Calculated properties

Formula & Space group & Functional & Result \\
\hline
In$_{2}$CeRbBr$_{6}$ & R3, No. 146 & r2SCAN+U shifted to the HSE06 gap & index of refraction at 589 nm for light polarized perpendicular to the c-axis 1.84; refractive index n in the crystallographic c direction at λ = 589 nm 1.82 \\
Co$_{2}$Nd$_{5}$O$_{12}$ & P1, No. 1 & r2SCAN+U & density-of-states mass of conduction electrons 16 mₑ; CB effective density of states at 300 K 1.6e+21 cm⁻³; energy distance to the next-lowest conduction band with the same spin orientation 0.13 eV; hole effective mass 7.6 mₑ; hole DOS mass m$_{dh}$ 6.0 mₑ; VB effective density of states at 300 K 3.6e+20 cm⁻³ \\
TiNiF$_{6}$ & R$\bar{3}$, No. 148 & r2SCAN+U shifted to the HSE06 gap & index of refraction at 589 nm for light polarized perpendicular to the c-axis 1.64; refractive index n in the crystallographic c direction at λ = 589 nm 1.65 \\
BaBi(SeO3)2Cl & Cmc21 & r2SCAN shifted to the HSE06 gap+SOC & threshold energy for direct absorption of 1 per micrometer 4.29 eV; theoretical absorption onset energy minus bandgap 0.05 eV; threshold energy for direct absorption of 10 per micrometer 4.66 eV; α$_{dir}$(589 nm) 0.00 per μm; ideal solar cell efficiency for a 0.5 μm thick absorber with direct absorption only 0.0 % \\